First-principles data

formula	symmetry	functional	result
TiV2Ru	F-43m, No. 216	PET-MAD-S 1.6 (machine-learned potential)	longitudinal speed of sound in a polycrystal 5.582 km/s; transverse speed of sound in a polycrystal 2.592 km/s; elastic Debye temperature 360.9 K
TaNbN2	P-62m, No. 189	LDA	volume 10.5 Å³ per atom
NiGaGe	P4/nmm, No. 129	GGA-PBEsol	lowest optical phonon at the zone centre (negative if imaginary) 94.00 cm⁻¹; resistivity from phonons at 300 K (in the basal plane) 17.64 μΩ cm; resistivity from phonons at 300 K (along c) 20.17 μΩ cm; electron-phonon coupling constant λ 0.445; electrons' mean free path at 300 K 6.439 nm
Mn2Al3In	Fmmm, No. 69	r²SCAN	computed band gap 0.00 eV